{"formula": "diamond cubic Si", "sg": "Fd-3m", "case": "Cr on Si's site, charge 0, spin 1, about Td symmetry, nucleus: Cr with 4 Si at 2.44 to 2.45 Å, part of the defect and with the most spin", "xc": "PBEsol on HSE06 geometries", "remark": "may be spin-contaminated", "N↑ − N↓ in the atom's Voronoi cell [electrons]": 2.683}
{"formula": "4H-SiC", "case": "V(Si)–O(i) pair, 4H polytype, charge +1, spin 1/2, on the hexagonal site of Si, about Cs symmetry, nucleus: Si with 4 C at 1.84 to 1.89 Å, 1.84 Å from the atom with the most spin, mean of 3 alike", "xc": "PBEsol on HSE06 geometries", "remark": "a lower, rearranged state exists", "N↑ − N↓ in the atom's Voronoi cell [electrons]": 0.014}
{"formula": "monoclinic HfO2", "case": "C(O)–F(O) pair, charge 0, spin 1/2, on the O site with 4 Hf at a mean 2.20 Å and the O site with 3 Hf at a mean 2.08 Å, about C1 symmetry, nucleus: F with 3 Hf at 2.10 to 2.34 Å, part of the defect, 2.63 Å from the atom with the most spin", "xc": "PBEsol on HSE06 geometries", "remark": "this charge is never the stable one", "N↑ − N↓ in the atom's Voronoi cell [electrons]": 0.001}